{"compound": "V_S–Ta_Hf defect complex in free-standing 1L 1T-HfS2", "method": "rev-vdW-DF2", "remark": "depends on the cell's size; a carrier spreads over the cell; not checked against measurements", "formation energy when neutral (from bcc Ta, hcp Hf and α-S) [eV]": 5.31}
{"compound": "Se on S's site in free-standing monolayer SnS (puckered)", "method": "r2SCAN+rVV10", "remark": "a lower bound, as the guest's own compounds aren't counted; not checked against measurements", "defect formation energy in the neutral charge state, Sn-rich limit, elemental solid Se reference [eV]": -0.62, "defect formation energy in the neutral charge state, S-rich limit, elemental solid Se reference [eV]": 0.15}
{"compound": "F/2H-WSe2 (adatom on a free-standing monolayer, εxx = εyy = +2%)", "method": "rev-vdW-DF2", "remark": "not checked against measurements", "defect formation energy in the neutral charge state, with the chemical potential set by F2 gas [eV]": -0.74}
{"compound": "P on N's site beside a vacancy of N in free-standing monolayer h-BN", "method": "rev-vdW-DF2", "remark": "depends on the cell's size; not checked against measurements", "formation energy when neutral (from black P and N2 gas) [eV]": 10.57}
{"compound": "OH on Se's site in free-standing monolayer GeSe (puckered)", "method": "r2SCAN+rVV10", "remark": "a lower bound, as the guest's own compounds aren't counted; not checked against measurements", "formation energy in the neutral charge state in the Ge-rich limit, with O and H referenced to gas-phase O2 and H2, respectively [eV]": -1.02, "formation energy in the neutral charge state in the Se-rich limit, with O and H referenced to gas-phase O2 and H2, respectively [eV]": -0.85}
{"compound": "As substituting for Sn in free-standing monolayer 1T-SnSe2", "method": "HSE", "remark": "a lower bound, as the guest's own compounds aren't counted; not checked against measurements", "defect formation energy in the neutral charge state, Sn-rich limit, elemental solid As reference [eV]": 1.67, "defect formation energy in the neutral charge state, Se-rich limit, elemental solid As reference [eV]": 0.45}
{"compound": "vacancy–substitutional complex V_S–Si_W in a freestanding 2H-WS2 sheet", "method": "r2SCAN+rVV10", "remark": "not checked against measurements", "formation energy when neutral (from diamond-structure Si, bcc W and α-S) [eV]": 5.54}